Formula & Space group & Functional & Energy difference ΔE with respect to the P41212 phase [meV per atom] \\
\hline
fluorite-type SiO2 & Fm-3m & DFT-LDA & 1092 \\